Computed values

| Crystal | Space group | Case | Theory | Remark | Result |
|---|---|---|---|---|---|
| SrPbBr2F2 | P4mm | - | hybrid DFT (HSE06) | - | computed smallest direct band-gap energy E_g,dir 4.37 eV; computed E_g^SOC 3.80 eV; crystal density 6.04 g/cm³; decomposition energy ΔE_d (compound minus competing phases) 64 meV per atom |
| (013) NbPd2 surface | Immm | - | DFT (r2SCAN) | - | surface formation energy 2.13 J/m² |
| D022 HfAl3 | - | - | DFT (r2SCAN) | - | elastic shear modulus 94 GPa; E-modulus 221 GPa |
| Zr2Zn3Al | Pmm2 | - | r2SCAN+rVV10 | - | elastic shear modulus 86 GPa; E-modulus 208 GPa |
| Nd4TiSn3O14 | R-3m | - | DFT (r2SCAN) | 4f moments left out | magnetization M 0.00 μB per atom |
| Sc3AlSi2 | Cmcm | (113) surface | r2SCAN+rVV10 | - | surface formation energy 1.50 J/m² |
| (001) RbTiNbO5 surface | Pnma | - | DFT (r2SCAN) | - | IP 5.55 eV |
| Sc3N2 | R-3m | - | DFT (r2SCAN) | - | magnetization M 0.00 μB per atom |
| (100) HgGa2O4 surface | Fd-3m | - | DFT (r2SCAN) | may be polar | surface formation energy 1.18 J/m² |
| GaCrTe3 | R-3 | - | r2SCAN+rVV10 | - | interlayer slip barrier per unit area 4.35 meV/Å²; sliding energy barrier (higher value if there are two interlayer gaps) 4.35 meV/Å² |
| In12NbSb3O28 | C2/m | - | hybrid DFT (HSE06) | - | magnetization M 0.00 μB per atom |
| Cs2TcI4Cl2 | I4/mmm | - | hybrid DFT (HSE06) | - | computed band gap 1.85 eV |